DFT results

r²SCAN gives the point defect W_Nb in L12 NbRu3 (1 of 8 replaced) a N(E) within ~0.4 eV of E_F of 1.018 states/eV per atom.
LDA predicts that the (1 0 0) surface of Cs2IrCl4Br2 (I4/mmm, #139) (14.8-Å-thick slab) (remark: doubtful: it includes the strain energy of another functional's geometry) has a surface energy of 0.21 J/m2.